Calculated properties

crystal, symmetry, system, method, remark, result
antifluorite GeMg2, -, "+2% biaxial strain in the (111) plane, other dimensions held", optB88-vdW, -, strain energy per atom 6.238 meV atom⁻¹; average in-plane stress (σxx + σyy)/2 (tensile > 0) 2.472 GPa
F6In2MnZn, Fm-3m, -2% uniaxial strain along [110], MACE-MPA-0 (machine-learned potential), -, volume 15.5 Å3/atom
B2Ir, Pmmn, at 20 GPa, r²SCAN, -, maximum first-shell bond length around iridium 2.219 angstrom; (V − V0)/V0 -6.031 %
In3Al2As2Sb3, Cm, -2% biaxial strain in the (001) plane, HSE06, -, computed direct band gap 0.851 eV; strain energy per atom 7.500 meV atom⁻¹; average in-plane stress (σxx + σyy)/2 (tensile > 0) -1.998 GPa
H4MnAs3NS6, R3, +1.5% biaxial strain in the (0001) plane, HSE06, doubtful, hole effective mass mh* harmonically averaged over directions 2.793 m₀
Ba3ScAlO6, Cmmm, -, HSE12s, -, computed Eg 2.98 eV
Br, Cmce, -, rVV10, -, Voigt–Reuss–Hill shear modulus 9.88 GPa; Young's modulus (Voigt–Reuss–Hill average) 25.06 GPa; polycrystalline Poisson's ratio ν (Hill average) 0.267
IrSn2, Fm-3m, -1.5% biaxial strain in the (110) plane, r²SCAN, -, N(E) within ~0.2 eV of EF 0.393 states/eV per atom; mean Fermi speed 7.970 10⁵ m/s; strain energy per atom 4.060 meV atom⁻¹; average in-plane stress (σxx + σyy)/2 (tensile > 0) -2.348 GPa
Al4InP4Sb, R3m, "+3% biaxial strain in the (0001) plane, other dimensions held", SCAN, -, hole effective mass mh* harmonically averaged over directions 0.279 m₀
Ge5Mg2O8Zn, P4mm, at 2 GPa, rev-vdW-DF2, -, median energy of optical excitations 5.042 eV
Br4Cl2CsLiTe, C2, at 4 GPa, evGW0@r2SCAN, -, computed Eg 4.04 eV
MnCo4Pd4, I4/mmm, -, PBEsol, -, computed Eg 0.00 eV
AsK3S4, I-42m, -, r²SCAN, -, E_f -0.93 eV per atom
Ba2PbS3, P-3m1, -, LDA, doubtful, hole effective mass mh* harmonically averaged over directions 0.770 m₀
CsNa2Cl3, P-3m1, -, PBEsol, -, min. optical phonon freq. at Γ (imag. as negative) 59.56 cm^-1; ε∞ (isotropic average) 2.647; orientationally averaged refractive index in the long-wavelength limit 1.627; Δn (ne − no) 0.022
Cs2K2ZrSe4, C222, -, r²SCAN, doubtful, hole effective mass mh* harmonically averaged over directions 5.270 m₀
MnRu, Pm-3m, -, GW (G0W0 from PBE), -, N(E) within ~0.2 eV of EF 0.632 states/eV per atom; spin polarisation in the vicinity of the Fermi level 78.23 %
GeMg6O8, Fm-3m, "+1.6% biaxial strain in the (001) plane, other dimensions held", BLYP, -, computed direct band gap 4.424 eV
InMg3N3, P6_3/mmc, -, r²SCAN, without LO-TO splitting, top zone-centre optical mode 718 cm^-1
PbS2Te3Zn4, Cm, -, r²SCAN, -, E_f -0.59 eV per atom
Fe2PtNi3, P4/mmm, -1.6% biaxial strain in the (001) plane, PET-OMat-S (machine-learned potential), -, volume 11.9 Å3/atom
S8Ti7Zr, P-6m2, -, PET-MAD-S 1.6 (machine-learned potential), -, Voigt–Reuss–Hill shear modulus 78.57 GPa; Young's modulus (Voigt–Reuss–Hill average) 193.8 GPa; single-crystal elastic constant C11 193.8 GPa; single-crystal elastic constant C12 65.42 GPa; single-crystal elastic constant C13 81.97 GPa; single-crystal elastic constant C33 257.6 GPa
Cs3PbSb3, Cm, -, MACE-MPA-0 (machine-learned potential), -, Voigt–Reuss–Hill shear modulus 7.25 GPa; Young's modulus (Voigt–Reuss–Hill average) 18.65 GPa; polycrystalline Poisson's ratio ν (Hill average) 0.287; longitudinal acoustic velocity (polycrystalline average) 2.232 km/s; shear sound speed (polycrystalline) 1.220 km/s; Debye temperature (elastic) 112.0 K
MgMnZn, P4/nmm, -, r2SCAN+rVV10, "doubtful: a missing or small moment may come from starting with too little spin, or none", E_f 0.18 eV per atom